We ran one-shot HSE06 on r²SCAN+rVV10 orbitals and geometries on a freestanding (100)-oriented Hf₀.₅Zr₀.₅O₂ thin film 2 cation layers thick, cut from the ferroelectric orthorhombic Pca2_1 phase (clean slab, polar axis along c, alternating Hf/Zr layers, in-plane lattice constants optimized, areas and face polarity labels taken from the as-cut slab) (remark: not checked against measurements; the film left that phase as it relaxed, and what it became depends on the search; the k-mesh can miss a band edge) and found that its IP of the P+ surface is 9.44 eV, its E_vac − E_VBM at the negative polar surface is 9.44 eV, its P+ surface electron affinity is 2.85 eV, its electron affinity E_vac − EC on the side with negative bound polarization charge is 2.85 eV and its calculated bandgap (counting any surface states) is 6.58 eV.
When a slab model of the monoclinic HfO₂ (001) surface (P21/c, free-standing, 6 cation layers) (pristine surface, (2×1) cell) is calculated with r²SCAN+rVV10 (remark: the same calculation in HSE06 missed its lab check; the k-mesh can miss a band edge), the bulk-referenced ionization potential (average of the two surfaces) is 7.78 eV.